Calculated properties

Compound  Symmetry  Case  Method  Remark  Result
Ba2Zn4InGe3  P-4m2  neutral zinc vacancy (V_Zn) (site 1 of 3), pure-element reservoirs, 30-atom supercell  GGA-PBEsol  -  formation energy 0.98 eV
CaMgCu2P2  P-3m1  (11-20)-oriented surface, 7.9 Å slab  GGA-PBEsol  -  surface energy 0.97 J/m²
Zn2SnAs3  Cc  (010)-oriented surface, 6.1 Å slab  HSE  -  density of states within about 0.2 eV of the Fermi level 0.694 states/eV per atom
TiW  Cmme  (010)-oriented surface, 6.8 Å slab  TASK  -  density of states within about 0.2 eV of the Fermi level 1.534 states/eV per atom
In3Ga3SSe5  -  germanium replacing gallium (Ge_Ga) (next to 1 In, 2 S and 1 Se) in a sheet, substitution level 1/9  r²SCAN  doubtful  work function 4.72 eV
NbFe4B2  Cmmm  (100)-oriented surface, 6.7 Å slab  HSE  doubtful  work function 4.46 eV
WMoIrAg  Pmm2  -  MACE-MPA-0 (machine-learned potential)  -  lowest optical phonon at the zone centre (negative if imaginary) 40.47 cm⁻¹
Au2GaSn2  Cmc2_1  (010)-oriented surface, 13.0 Å slab  HSE  doubtful: it includes the strain energy of another functional's geometry  surface energy 0.59 J/m²
Zr4N5  C2/m  (001)-oriented surface, 13.6 Å slab  r²SCAN  -  density of states within about 0.2 eV of the Fermi level 0.212 states/eV per atom
Fe3Ni4Al  C2/m  gallium replacing aluminum (Ga_Al), substitution level 1/4  GGA-PBEsol  -  density of states within about 0.4 eV of the Fermi level 0.834 states/eV per atom; spin polarisation near the Fermi level -42.85 %; net spin moment of the cell 35.93 μB; largest spin moment on one atom 2.511 μB
Ti3WCo2  P4/mmm  neutral Co vacancy, 24-atom cell, from the pure elements  r2SCAN+rVV10  -  formation energy 1.74 eV
L12 NbRu3  -  (311)-oriented surface, 7.0 Å slab  GGA-PBEsol  -  surface energy 3.10 J/m²
In5P4As  R-3m  (11-20)-oriented surface, 3.9 Å slab  HSE  doubtful  electron affinity 4.44 eV
CaPd2GeSi  I4mm  -  v2-sregTM  -  density of states within about 0.2 eV of the Fermi level 0.524 states/eV per atom
ScRh2Si2  I4/mmm  (100)-oriented surface, 7.9 Å slab  HSE  -  calculated band gap 0.00 eV
L12-ordered CoPt3  -  titanium replacing cobalt (Ti_Co), substitution level 1/8  r²SCAN  doubtful: it includes the strain energy of another functional's geometry  substitution energy -3.17 eV
ZrAl2Si  I4/mmm  -  MS-PBEl  -  volume 16.8 Å³ per atom
Co2FeAl  Fm-3m  silver replacing iron (Ag_Fe), substitution level 1/8  MVS  -  density of states within about 0.4 eV of the Fermi level 0.580 states/eV per atom; spin polarisation near the Fermi level -40.87 %; net spin moment of the cell 40.91 μB; largest spin moment on one atom 3.004 μB
Be3Zn4Te7  R3m  -  optB86b-vdW  doubtful: it includes the strain energy of another functional's geometry  formation energy -0.37 eV per atom
BaAl2Ti2O8  P-3  (10-11)-oriented surface, 4.1 Å slab  r²SCAN  -  ionization potential 6.70 eV
PtNi2Cu3  Cm  -  GGA-PBEsol  -  lattice constant a 10.82 Å; lattice constant b 2.604 Å; lattice constant c 5.128 Å
Ca2Cu3  -  (10-10)-oriented slab, ca. 11 Å thick, outermost calcium exchanged for lithium  GGA-PBEsol  -  mean distance to the nearest neighbour 2.506 Å; height between the outermost atoms 9.273 Å; distance from a replaced site to the nearest atom of the rest of the film 2.476 Å
Ag7Au2  C2/m  -  HSE  -  formation energy -0.03 eV per atom
BeHg3S4  P-43m  -  rMGGAC  -  median energy of the optical transitions 5.974 eV